Calculated properties

AuAgCo6In4 [#156] was studied in vdW-DF2, where its density of states within about 0.4 eV of the Fermi level equals 1.133 states/eV per atom, its spin polarisation near the Fermi level equals -59.33 % and its largest spin moment on one atom equals 1.647 μB.
Within rev-vdW-DF2, Mo3VS2Se6 [#6] (-1.2% equibiaxial strain in (001)) is found to have a density of states within about 0.4 eV of the Fermi level of 0.317 states/eV per atom, an energy relative to the unstrained cell of 3.780 meV/atom and a mean in-plane stress, positive in tension of -2.676 GPa.
Within DFT-HSE06, VSnTeS2Se [Cm] (on the lattice of NbSnTeS2Se) is found to have a density of states within about 0.4 eV of the Fermi level of 0.266 states/eV per atom, a spin polarisation near the Fermi level of 14.61 % and a largest spin moment on one atom of 1.578 μB.
Within DFT-PBEsol, Nb3VCr2Co2 [Fmm2] is found to have a density of states within about 0.4 eV of the Fermi level of 1.035 states/eV per atom.
Within WC, WCo4NiSi9 [R3m] is found to have a density of states within about 0.4 eV of the Fermi level of 0.324 states/eV per atom.
Within HSEsol+SOC, Sn8Bi2AsP3 [#6] is found to have a density of states within about 0.4 eV of the Fermi level of 0.309 states/eV per atom.
Ti3ZrBi2P2 [#187] (ordered P3m1 structure with 23% unlike-atom pairs) was studied in DFT-HSE06 (remark: doubtful: a label or description may not fit the structure that was computed), where its density of states within about 0.4 eV of the Fermi level equals 0.361 states/eV per atom.
Within DFT-HSE06, Ti6Co5Ir [#71] (-1% strain applied along the [010] axis) is found to have a density of states within about 0.4 eV of the Fermi level of 0.383 states/eV per atom, a spin polarisation near the Fermi level of 57.84 %, a largest spin moment on one atom of 1.804 μB, an energy relative to the unstrained cell of 0.964 meV/atom and a uniaxial stress, positive in tension of -2.298 GPa.